Computed values

Within LAK, the (110) surface of MgV2O6 [C2/m] (6.5 Å film) is found to have an electron affinity of 4.89 eV. Within DFT-HSE06, a nanosheet of 3R-MoSSe [R3m] (2 monolayers) (remark: doubtful) is found to have an electron affinity of 4.75 eV. Within PBE+D3(BJ), a nanosheet of ZrSSe [P3m1] (5 monolayers) (remark: doubtful) is found to have an electron affinity of 5.33 eV. A sheet of PbSnO2 [P4/nmm] (1 layer) was studied in PBE0@PBE (remark: doubtful), where its electron affinity equals 2.55 eV. A sheet of Sn2PtSSe5 [Cm] (1 layer) was studied in DFT (LDA) (remark: doubtful), where its electron affinity equals 4.83 eV. Within rev-vdW-DF2, a nanosheet of silicon phosphide [C2/m] (layer number N = 1) is found to have an electron affinity of 4.20 eV. Within DFT-PBEsol, the (11-20) surface of Zn2SeS [P3m1] (7.8 Å film) is found to have an electron affinity of 3.59 eV. Within DFT-PBEsol, a (111)-oriented surface of calcium chloride [Fm-3m] (11.5 Å slab) is found to have an electron affinity of 2.28 eV. Within HSE03, a (100)-oriented surface of O'3-sodium nickel oxide [C2/m] (10.0 Å slab) (remark: doubtful: this k-mesh is coarse for a metal) is found to have an electron affinity of 5.34 eV. A (10-10)-oriented surface of wurtzite cadmium selenide [P6_3mc] (11.2 Å slab) was studied in WC, where its electron affinity equals 4.45 eV. Experimentally, CdSe (P63mc) has an electron affinity of 4.95 eV (approximate value). Within optB88-vdW, a nanosheet of BiSbSeTe2 [P2/m] (layer number N = 1) is found to have an electron affinity of 4.54 eV. Within rev-vdW-DF2, a nanosheet of VScAs2Br2 [Pm] (2 monolayers) (remark: doubtful) is found to have an electron affinity of 5.07 eV. Within DFT (LDA), a nanosheet of Bi3SbSe3Te3 [Pm] (layer number N = 1) (remark: doubtful) is found to have an electron affinity of 4.86 eV. A (010)-oriented surface of ordered Mg0.6Zn0.4O [Immm] (6.4 Å slab) was studied in DFT-PBEsol, where its electron affinity equals 2.77 eV. A nanosheet of Hf3S4Se2 [Cm] (layer number N = 1) was studied in DFT (LDA), where its electron affinity equals 5.35 eV. Within PW91, a (100)-oriented surface of tetragonal zirconia (9.0 Å slab) is found to have an electron affinity of 2.05 eV. As measured, ZrO2 (phase not stated) has an electron affinity of 2.4 eV. A (100)-oriented surface of tetraindium triselenide [Pnnm] (12.1 Å slab) was studied in DFT (LDA), where its electron affinity equals 4.36 eV. Within DFT-HSE06, a nanosheet of ordered Hf0.75Zr0.25Se2 [P2/m] (layer number N = 1) is found to have an electron affinity of 4.85 eV. Within DFT-PBEsol, a (0001)-oriented surface of beta-tin nitride (5.2 Å slab) is found to have an electron affinity of 5.61 eV. The (11-20) surface of SnGeSi [P3m1] (6.2 Å film, hydrogen-capped) was studied in DFT-PBEsol, where its electron affinity equals 3.40 eV. The (100) surface of GeSiO4 [Cmmm] (15.2 Å film) was studied in HSE06@PBE, where its electron affinity equals 4.53 eV. Within PW91, a (010)-oriented surface of Ge5Si [Imm2] (H-terminated 12.1 Å slab) is found to have an electron affinity of 3.57 eV. Within DFT-PBEsol, a (010)-oriented surface of tantalum pentoxide [Cmmm] (19.3 Å slab) is found to have an electron affinity of 4.65 eV. When Ta2O5 (phase not stated) is measured, the electron affinity is 3.3 eV. Within HSE06@PBE, a (11-20)-oriented surface of PbSrF4 [R-3m] (8.3 Å slab) is found to have an electron affinity of 1.07 eV.